Calculated properties

According to r2SCAN+rVV10, a Hf atom (bonded to 4 Br, and to 3 N of the surface) of intact adsorbed HfBr4 on TiN(111) with a complete NH monolayer at the would-be N positions (coverage 1.08 per nm²) (remark: an idealized termination) has a d_min(Hf–Br) of 2.64 Å, a length of the longest hafnium–bromine bond of 2.72 Å, a min. Hf-N bond length (to surface) of 2.26 Å, a Hf-N bond length to surface (max) of 2.41 Å and a height relative to the topmost heavy atom of the surface before adsorption of 1.8 Å.